DFT results

Q: What does r²SCAN+SOC give for AuSi₄Sb₂ (space group C2/m) (+1% (001) biaxial strain)?
A: The average DOS within approximately ±0.2 eV of the Fermi level is 0.319 states/eV per atom.

Task: estimate the r2SCAN meta-GGA result for Mg₃Ni₂In₂ (space group R3̄m).
Answer: B_0 75 GPa

Q: What does r²SCAN+rVV10 give for C18H19I2FeN6O3S2 (space group Cc) (remark: without LO-TO splitting)?
A: The highest Γ-point phonon frequency is 3652 1/cm.

Task: estimate the r²SCAN+rVV10 result for H₄PbNCl₃ (space group R3).
Answer: B_0 29 GPa

Q: What does DFT-LDA give for Pt₂Ni₃Al₅ (space group P4/mmm)?
A: The average DOS within approximately ±0.2 eV of the Fermi level is 0.383 states/eV per atom.

Q: What does optB88-vdW give for AuSnSb (space group F4̄3m)?
A: The E_f is 0.04 eV/atom.

Task: estimate the r2SCAN meta-GGA result for PdAuAg₂In₆ (space group P2) (with the lattice vectors of PdAuAg₂Sn₆).
Answer: average DOS within approximately ±0.2 eV of the Fermi level 0.386 states/eV per atom

Task: estimate the DFT-LDA result for AsSCl (space group P1̄) (with the lattice vectors of AsSBr).
Answer: computed band gap E_g 1.55 eV

Q: What does HSE06+D3 give for C₁₈Br₂F₁₀N₂S₂ (space group P2₁/c)?
A: The minimum first-shell distance around F is 1.328 Å and the first-shell F bond distance (max.) is 1.336 Å.

Task: estimate the HISS result for Ba₅Mg (space group P4/mmm).
Answer: transverse elastic wave velocity in the polycrystal 1.428 km/s and Debye temperature from elastic wave velocities 120.1 K

Q: What does HSE06 hybrid DFT give for α-NbO2 (space group I41/a) (+0.5% biaxial strain in the (001) plane)?
A: The out-of-plane strain normal to (001) is -0.384 %.

Q: What does HSE12 give for Ir₂Rh₄Al₃Ga₃ (space group Pmmm) (+1.6% [100] uniaxial strain) (remark: doubtful: the average over energy may be far from the value at the Fermi level itself, and can even change the other way)?
A: The average DOS within approximately ±0.4 eV of the Fermi level is 0.203 states/eV per atom.

Q: What does DFT (PBEsol) give for Rh₃Co (space group Pm3̄m) (-0.75% [110] uniaxial strain)?
A: The V/N is 12.8 Å³/atom.

Task: estimate the HSE06 hybrid DFT result for MgAu₄P₂ (space group P4₂/mnm).
Answer: computed band gap E_g 0.00 eV

Task: estimate the DFT (PBEsol) result for HfZrTi₂Pd₂ (space group I4/mmm) (I4/mmm-ordered, unlike-pair fraction 80%).
Answer: computed band gap E_g 0.00 eV

Q: What does WC give for TiCoPtAl (space group F-43m)?
A: The average DOS within approximately ±0.2 eV of the Fermi level is 0.838 states/eV per atom, the mean Fermi speed is 2.252 10⁵ m/s, the near-E_F spin polarization is -12.73 %, the C11 is 191.8 GPa, the C12 is 191.8 GPa and the C44 is 102.7 GPa.